DFT results

Q: What does r2SCAN give for tetragonal Rb2CaH2F2 [I4/mmm]?
A: The ⟨q_Bader⟩(Rb) is 0.86 e, the ⟨q_Bader⟩(Ca) is 1.54 e, the ⟨q_Bader⟩(H) is -0.75 e and the ⟨q_Bader⟩(F) is -0.88 e.

Task: estimate the r2SCAN result for monoclinic intermetallic Ba2Sr [Cm].
Answer: ⟨q_Bader⟩(Ba) 0.20 e and ⟨q_Bader⟩(Sr) -0.29 e

Task: estimate the r2SCAN result for orthorhombic intermetallic MgPdAl3 [Pnma].
Answer: ⟨q_Bader⟩(Mg) 1.53 e, ⟨q_Bader⟩(Pd) -3.77 e and ⟨q_Bader⟩(Al) 0.75 e

Task: estimate the r2SCAN result for orthorhombic scandium tantalate [Pnc2].
Answer: ⟨q_Bader⟩(Sc) 2.15 e, ⟨q_Bader⟩(Ta) 3.03 e and ⟨q_Bader⟩(O) -1.30 e

Q: What does r2SCAN+rVV10 give for C4H8N4 [P21/c]?
A: The ⟨q_Bader⟩(C) is 0.52 e, the ⟨q_Bader⟩(H) is 0.16 e and the ⟨q_Bader⟩(N) is -0.84 e.

Q: What does r2SCAN give for monoclinic barium germanate [C2/c]?
A: The ⟨q_Bader⟩(Ba) is 1.64 e, the ⟨q_Bader⟩(Ge) is 2.42 e and the ⟨q_Bader⟩(O) is -1.35 e.

Task: estimate the r2SCAN+rVV10 result for rhombohedral Sb16Te3 [R-3m].
Answer: ⟨q_Bader⟩(Sb) 0.07 e and ⟨q_Bader⟩(Te) -0.40 e

Q: What does r2SCAN give for tetragonal intermetallic ZrInGa2 [P4/mmm]?
A: The ⟨q_Bader⟩(Zr) is 1.28 e, the ⟨q_Bader⟩(In) is -0.21 e and the ⟨q_Bader⟩(Ga) is -0.53 e.

Q: What does r2SCAN give for orthorhombic intermetallic Ba3Pd3Al [Cmcm]?
A: The ⟨q_Bader⟩(Ba) is 1.11 e, the ⟨q_Bader⟩(Pd) is -1.39 e and the ⟨q_Bader⟩(Al) is 0.83 e.

Q: What does r2SCAN give for hexagonal intermetallic YHg3 [P63/mmc]?
A: The ⟨q_Bader⟩(Y) is 1.73 e and the ⟨q_Bader⟩(Hg) is -0.58 e.

Task: estimate the r2SCAN+rVV10 result for SrIrGe [P4/nmm].
Answer: ⟨q_Bader⟩(Sr) 1.24 e, ⟨q_Bader⟩(Ir) -0.86 e and ⟨q_Bader⟩(Ge) -0.37 e

Task: estimate the r2SCAN+rVV10 result for C10H10Cl2N2OS [P-1].
Answer: ⟨q_Bader⟩(C) 0.27 e, ⟨q_Bader⟩(H) 0.17 e, ⟨q_Bader⟩(O) -1.23 e, ⟨q_Bader⟩(N) -1.33 e, ⟨q_Bader⟩(S) 0.03 e and ⟨q_Bader⟩(Cl) -0.28 e